{"compound": "low-density a-InGaZnO₄ (ρ = 5.53 g/cm³)", "system": "In atom (neighbours O at 2.11, 2.15, 2.18, 2.21, 2.21 and 2.24 Å; nearest metal Ga at 2.94 Å; 4.65 Å from the defect) at an O vacancy (charge +1; the missing O was bonded to 2 Ga and 3 Zn; nearest metals Ga at 1.6 Å, Zn at 2.3 Å, Zn at 2.4 Å, Ga at 2.4 Å and Zn at 2.4 Å)", "method": "LAK on r2SCAN geometries", "remark": "not checked against measurements; a learned potential made the glass; the isotropic part lacks core polarization; this form is never the stable one in HSE06", "isotropic ¹¹⁵In hyperfine coupling [MHz]": 75.3, "principal ¹¹⁵In hyperfine value (smallest in size) [MHz]": 73.1, "principal ¹¹⁵In hyperfine value (middle in size) [MHz]": 73.5, "principal ¹¹⁵In hyperfine value (largest in size) [MHz]": 79.1}